Within ωB97M-V//ωB97X-D3(BJ), the WOF4···SiCl3 pre-reaction complex for gas-phase abstraction leading to WOF3 + SiCl3F (doublet) (remark: not checked against measurements; strong spin-orbit coupling is left out) is found to have a relative enthalpy at 298 K (vs. separated reactants) of -24.4 kJ/mol.